Simulation summary

A Ta interstitial (Taᵢ) in ordered Mg₀.₅Zn₀.₅Se (space group P-4m2) (alloy with ordered site occupancies) was studied in r2SCAN+rVV10, where its dNN(Ta–Se) at q = +4 equals 2.48 Å, its dNN(Ta–Se) at q = +3 equals 2.65 Å, its dNN(Ta–Zn) at q = +2 equals 2.74 Å, its dNN(Ta–Zn) at q = +1 equals 2.52 Å and its dNN(Ta–Se) at q = 0 equals 2.47 Å.